crystal  space group  theory  remark  formation energy referenced to the Pm phases of WMoGeSi3 and WNbGeSi3 [meV atom⁻¹]
W2NbMoGe2Si6  Pm  r²SCAN+rVV10  doubtful: it includes the strain energy of another functional's geometry  3.774